Computed values

With r²SCAN, we obtain for the (11-20) face of AlB2-type CrB2 (thickness t = 4.4 Å) a N(E) within ~0.2 eV of EF of 0.326 states/eV per atom, a spin polarization ratio near the Fermi energy of -11.98 % and a largest atomic spin magnetic moment of 1.206 Bohr magnetons.
With PBE+D3(BJ), we obtain for a sheet of alpha-AgF2 (2-layer-thick film) a N(E) within ~0.2 eV of EF of 0.634 states/eV per atom.
With PBE+D3(BJ), we obtain for a sheet of LuLaTe6 (Amm2) (2 layers) a N(E) within ~0.2 eV of EF of 0.240 states/eV per atom.
With PBEsol, we obtain for Li3Al2 (R-3m, No. 166) a N(E) within ~0.2 eV of EF of 0.196 states/eV per atom.
Calculations on the (0 1 0) face of IrPtGeSi (P21/m, No. 11) (thickness t = 3.6 Å) with LDA yield a N(E) within ~0.2 eV of EF of 0.451 states/eV per atom.
With PBEsol, we obtain for khatyrkite (Al2Cu) a N(E) within ~0.2 eV of EF of 0.337 states/eV per atom.
With PBEsol, we obtain for the (1 1 0) face of ScVMnCo (P4mm, No. 99) (thickness t = 6.2 Å) (remark: doubtful) a N(E) within ~0.2 eV of EF of 1.290 states/eV per atom.
With r2SCAN+rVV10, we obtain for the (0 1 0) face of TiSi (Cmmm, No. 65) (thickness t = 4.1 Å) a N(E) within ~0.2 eV of EF of 0.414 states/eV per atom.
With PBE, we obtain for Ta2V3CN4 (I4/mmm, No. 139) a N(E) within ~0.2 eV of EF of 0.617 states/eV per atom.
Calculations on the (1 1 0) face of BaFe2S3 (Cmcm, No. 63) (thickness t = 20.3 Å) with PBE (remark: doubtful) yield a N(E) within ~0.2 eV of EF of 0.589 states/eV per atom.
Calculations on the (1 1 0) face of MnCo3 (P4/mmm, No. 123) (thickness t = 5.9 Å) with WC yield a N(E) within ~0.2 eV of EF of 1.193 states/eV per atom, a spin polarization ratio near the Fermi energy of -35.00 % and a largest atomic spin magnetic moment of 3.381 Bohr magnetons.
With LDA, we obtain for the (0001) face of WRu3 (P63/mmc, No. 194) (thickness t = 4.3 Å) a N(E) within ~0.2 eV of EF of 1.119 states/eV per atom.